When a freestanding (111)-oriented monoclinic Hf0.5Zr0.5O2 (P21/c) thin film with a thickness of 5 cation layers (Hf/Zr alternating plane by plane, after adsorption of 6 H2O per side per 49 Å² cell) is calculated with r2SCAN+rVV10 (remark: not checked against measurements; some molecules are loosely bound and turn easily; sensitive to the arrangement of H), the mean bond length of OH bound to 2 cations (at the face with the higher vacuum level) is 2.13 Å, the mean Bader charge of OH bound to 2 cations (at the face with the higher vacuum level) is -0.69 e, the mean Bader charge of H2O bound to no cations (at the face with the higher vacuum level) is 0.00 e, the mean bond length of H2O bound to 1 cation (at the face with the higher vacuum level) is 2.34 Å and the mean Bader charge of H2O bound to 1 cation (at the face with the higher vacuum level) is 0.00 e.